Simulation summary

Q: What does r2SCAN give for LaIrSiN (P4/nmm)?
A: The ε_2^inter(0.5 eV) is 0.18, the ε_2^inter(0.75 eV) is 0.39, the ε_2^inter(1 eV) is 0.30, the ε_2^inter(1.25 eV) is 1.2, the ε_2^inter(1.5 eV) is 6.1 and the ε_2^inter(2 eV) is 6.2.

Q: What does r2SCAN give for Zr3InN (Cmcm)?
A: The ε_2^inter(0.5 eV) is 35, the ε_2^inter(0.75 eV) is 27, the ε_2^inter(1 eV) is 20, the ε_2^inter(1.25 eV) is 19, the ε_2^inter(1.5 eV) is 20 and the ε_2^inter(2 eV) is 18.

Q: What does r2SCAN give for ordered HfNi2Ga0.5Al0.5 (P-3m1)?
A: The ε_2^inter(3 eV) is 16 and the ε_2^inter(5 eV) is 9.4.

Q: What does r2SCAN give for BaZn2Ge2 (I4/mmm)?
A: The ε_2^inter(3 eV) is 12 and the ε_2^inter(5 eV) is 6.6.

Task: estimate the r2SCAN result for Fe5Pt (Cmmm).
Answer: ε_2^inter(0.5 eV) 55, ε_2^inter(0.75 eV) 37, ε_2^inter(1 eV) 27, ε_2^inter(1.25 eV) 25, ε_2^inter(1.5 eV) 23 and ε_2^inter(2 eV) 19

Task: estimate the r2SCAN result for HfZr3BN3 (Pm-3m).
Answer: ε_2^inter(0.5 eV) 53, ε_2^inter(0.75 eV) 49, ε_2^inter(1 eV) 17, ε_2^inter(1.25 eV) 9.3, ε_2^inter(1.5 eV) 8.3 and ε_2^inter(2 eV) 11

Q: What does r2SCAN give for Ba2AgO2F2 (I4/mmm)?
A: The ε_2^inter(0.5 eV) is 0.00, the ε_2^inter(0.75 eV) is 0.00, the ε_2^inter(1 eV) is 0.05, the ε_2^inter(1.25 eV) is 0.17, the ε_2^inter(1.5 eV) is 0.15 and the ε_2^inter(2 eV) is 0.56.

Task: estimate the r2SCAN result for Pd4Ag3Au2 (C2/m).
Answer: ε_2^inter(0.5 eV) 49, ε_2^inter(0.75 eV) 31, ε_2^inter(1 eV) 28, ε_2^inter(1.25 eV) 25, ε_2^inter(1.5 eV) 24 and ε_2^inter(2 eV) 17

Task: estimate the r2SCAN result for Ba2Pd4AuGe3 (P-4m2).
Answer: ε_2^inter(3 eV) 9.0 and ε_2^inter(5 eV) 6.5

Q: What does r2SCAN give for CaFe2Ga2C (P4/mmm)?
A: The ε_2^inter(0.5 eV) is 59, the ε_2^inter(0.75 eV) is 40, the ε_2^inter(1 eV) is 36, the ε_2^inter(1.25 eV) is 22, the ε_2^inter(1.5 eV) is 16 and the ε_2^inter(2 eV) is 14.

Task: estimate the r2SCAN result for YAgGa (P-6m2).
Answer: ε_2^inter(3 eV) 8.0 and ε_2^inter(5 eV) 8.6

Q: What does r2SCAN give for NiCuZnGa (F-43m)?
A: The ε_2^inter(3 eV) is 17 and the ε_2^inter(5 eV) is 14.

Q: What does r2SCAN give for Ca4Au (Pm-3m)?
A: The ε_2^inter(3 eV) is 3.2 and the ε_2^inter(5 eV) is 2.1.

Q: What does r2SCAN give for D03 Ta3W?
A: The ε_2^inter(0.5 eV) is 24, the ε_2^inter(0.75 eV) is 9.1, the ε_2^inter(1 eV) is 6.0, the ε_2^inter(1.25 eV) is 5.5, the ε_2^inter(1.5 eV) is 7.4 and the ε_2^inter(2 eV) is 12.

Task: estimate the r2SCAN result for Sr3Cu4Ag2 (C2/m).
Answer: ε_2^inter(0.5 eV) 41, ε_2^inter(0.75 eV) 22, ε_2^inter(1 eV) 9.7, ε_2^inter(1.25 eV) 15, ε_2^inter(1.5 eV) 15 and ε_2^inter(2 eV) 11

Q: What does r2SCAN give for LaSc2Zr (P4/mmm)?
A: The ε_2^inter(3 eV) is 9.6 and the ε_2^inter(5 eV) is 4.4.

Task: estimate the r2SCAN result for YNi4Pd (F-43m).
Answer: ε_2^inter(3 eV) 10 and ε_2^inter(5 eV) 7.6

Task: estimate the r2SCAN result for ScHfNi (Pnma).
Answer: ε_2^inter(0.5 eV) 49, ε_2^inter(0.75 eV) 28, ε_2^inter(1 eV) 25, ε_2^inter(1.25 eV) 26, ε_2^inter(1.5 eV) 24 and ε_2^inter(2 eV) 17

Task: estimate the r2SCAN result for Y3Ir2PdIn2Sn (Amm2).
Answer: ε_2^inter(3 eV) 14 and ε_2^inter(5 eV) 7.3

Q: What does r2SCAN give for Sc3TiC2S2 (P3m1)?
A: The ε_2^inter(3 eV) is 9.7 and the ε_2^inter(5 eV) is 8.1.

Q: What does r2SCAN give for BaCa2MgAu4 (R-3m)?
A: The ε_2^inter(3 eV) is 6.5 and the ε_2^inter(5 eV) is 4.6.

Q: What does r2SCAN give for CaAu11Ga (C2/m)?
A: The ε_2^inter(0.5 eV) is 116, the ε_2^inter(0.75 eV) is 60, the ε_2^inter(1 eV) is 40, the ε_2^inter(1.25 eV) is 29, the ε_2^inter(1.5 eV) is 18 and the ε_2^inter(2 eV) is 11.

Q: What does r2SCAN give for Hf3RhPd2Al3 (P-62m)?
A: The ε_2^inter(3 eV) is 13 and the ε_2^inter(5 eV) is 8.2.

Q: What does r2SCAN give for Mg3Rh2IrIn3 (P-62m)?
A: The ε_2^inter(3 eV) is 12 and the ε_2^inter(5 eV) is 8.3.